DFT results

Crystal, Method, Remark, Co-N bond length in the transition state (breaking bond) [angstrom], Magnitude of the imaginary frequency at the transition state in the rigid-slab approximation [1/cm], Bader charge on the adsorbate in the transition state (net) [e], ZPE difference between transition state and initial state [eV]
cobalt–ligand bond scission Co(CH3N(CH2)CH2CH2N(CH3)CH3)* → Co* + CH3N(CH2)CH2CH2N(CH3)CH3* on Al/Co-terminated CoAl(110), rev-vdW-DF2, the program warned about an electronic state; DFT didn't follow the whole path; the saddle is mainly another motion than the bond's breaking, 3.58, 14, -0.76, -0.02